Simulation summary

Compound  Symmetry  System  Functional  Remark  Result
HfTi3Si2Ge2  Pm  -3.6% uniaxial strain along [100]  r²SCAN  -  density of states within about 0.2 eV of the Fermi energy 0.263 states/eV per atom; E_strain 17.57 meV/atom; tension-positive uniaxial stress -9.781 GPa
In3P2As  C222  -  GFN1-xTB (tight binding)  -  volume 27.0 Å3/atom
lutetium manganese oxide LuMn2O4  I4_1/a  -  r²SCAN  -  largest local magnetic moment (spin contribution) 3.340 Bohr magnetons
scandium niobium telluride ScNbTe2  P-3m1  -  PBE  -  density of states within about 0.2 eV of the Fermi energy 0.487 states/eV per atom; average Fermi velocity 2.652 10⁵ m/s
titanium molybdenum nitride TiMoN  P3m1  -  PBE  -  density of states within about 0.2 eV of the Fermi energy 0.403 states/eV per atom; average Fermi velocity 4.921 10⁵ m/s
wurtzite aluminum nitride  -  +2.4% biaxial strain in the (11-20) plane  rSCAN  -  E_strain 15.87 meV/atom; mean in-plane normal stress in the tension-positive convention 10.30 GPa
CaCO3 (calcium carbonate)  Pnma  -1.6% biaxial strain in the (001) plane  r²SCAN  -  theoretical Eg (direct) 5.371 eV
rubidium platinum sulfide Rb2PtS2  Immm  -1.2% uniaxial strain along [100]  r²SCAN  doubtful  directionally averaged hole effective mass (harmonic mean) 1.466 m_0
copper zinc oxide CuZn3O4  P3m1  on the lattice of CdZn3O4  LDA  -  density of states within about 0.2 eV of the Fermi energy 0.468 states/eV per atom; largest local magnetic moment (spin contribution) 0.001 Bohr magnetons
hafnium zirconium titanium oxide HfZr2TiO8  I-42m  -1.5% uniaxial strain along [100]  PBEsol  -  conduction-band effective mass 2.98 m_0
RuCo3GeSi3  R3  -  r2SCAN+rVV10  -  density of states within about 0.2 eV of the Fermi energy 0.413 states/eV per atom; spin polarization around the Fermi energy -55.62 %; largest local magnetic moment (spin contribution) 0.452 Bohr magnetons
sodium potassium mercury telluride NaKHgTe2  P-4m2  -  PBEsol  doubtful  G_Hill 3.09 GPa; Young's modulus E in the Hill approximation 8.88 GPa; second-order elastic constant C11 27.45 GPa; second-order elastic constant C12 23.11 GPa; second-order elastic constant C13 20.42 GPa; second-order elastic constant C33 32.17 GPa
barium copper fluoride BaCuF4  Cmc2_1  -1% uniaxial strain along [001]  PBEsol  -  density of states within about 0.4 eV of the Fermi energy 0.336 states/eV per atom; E_strain 0.388 meV/atom; tension-positive uniaxial stress -0.581 GPa
Mg3CTe  Pm-3m  +1.2% biaxial strain in the (001) plane  SevenNet-l3i5 (machine-learned potential)  -  E_strain 2.558 meV/atom; mean in-plane normal stress in the tension-positive convention 1.850 GPa
Ba2ZrHfO6  P4/mmm  -  vdW-DF-C09  -  theoretical band gap 3.19 eV
Ta2Mo2O11  R-3m  at 4 GPa  PBE+D3(BJ)  -  lowest Γ-point phonon frequency excluding acoustic modes (imaginary reported as negative) -26.91 1/cm
ε-iron  -  -  PET-OMAD-S (machine-learned potential)  -  lowest Γ-point phonon frequency excluding acoustic modes (imaginary reported as negative) 246.9 1/cm
ordered Ge0.5Si2.5N4  R-3m  -  AM05  doubtful  directionally averaged hole effective mass (harmonic mean) 0.996 m_0
copper indium aluminum oxide Cu3In2AlO6  C2/m  -  AM05  -  elastic Debye temperature θD 380.9 K
scandium vanadium telluride ScVTe10  -  two-dimensional structure, -0.8% biaxial strain in its plane  PBE  -  density of states within about 0.2 eV of the Fermi energy 0.388 states/eV per atom; spin polarization around the Fermi energy 34.55 %; largest local magnetic moment (spin contribution) 1.123 Bohr magnetons; E_strain 1.221 meV/atom; mean in-plane 2D stress (positive = tensile) -0.523 N/m
W3Re  Immm  -  EAM (force field)  without LO-TO splitting  highest optical phonon frequency at Γ 199 1/cm
BaO  P4/nmm  -  MACE-MPA-0+D3(BJ) (machine-learned potential)  -  volume 21.8 Å3/atom
Ruddlesden–Popper Sr3Ti2O7  I4/mmm  -2.4% uniaxial strain along [110], other dimensions held  optB88-vdW  -  directionally averaged hole effective mass (harmonic mean) 1.426 m_0
gallium hafnium niobium oxide GaHf2NbO8  I-4  -  r²SCAN  -  volume 10.7 Å3/atom